## bilayer of one GaSe-type InS layer on one polar α-In2Se3-type Ga2Se3 layer, 1×1 on 1×1 cells, the polar layer strained to fit, as the polar layer's dipole switches from away from GaSe-type InS to toward it
rev-vdW-DF2 results
remark: not checked against measurements
change in the electrostatic potential step (vacuum above minus below): 1.993 V
change in the mean electrostatic potential at GaSe-type InS's atoms relative to the polar layer's: 0.951 V

## monolayer HfSe2 on a polar monolayer of α-In2Se3-type In2S3, 1×1 on 1×1 cells, the polar layer strained to fit, as the polar layer's dipole switches from away from HfSe2 to toward it
rev-vdW-DF2 results
remark: not checked against measurements; rough, as the gap is nearly or fully closed
change in the electrostatic potential step (vacuum above minus below): 2.833 V

## monolayer HfS2 on a polar monolayer of CuGaP2Se6, √3×√3 on 1×1 cells, rotated by 30°, the polar layer strained to fit, as the polar layer's dipole switches from away from HfS2 to toward it
rev-vdW-DF2 results
remark: not checked against measurements
change in the electrostatic potential step (vacuum above minus below): 0.572 V
change in the valence band offset (HfS2's edge minus the polar layer's): -0.250 eV
change in the conduction band offset (HfS2's edge minus the polar layer's): -0.298 eV
change in the mean electrostatic potential at HfS2's atoms relative to the polar layer's: 0.260 V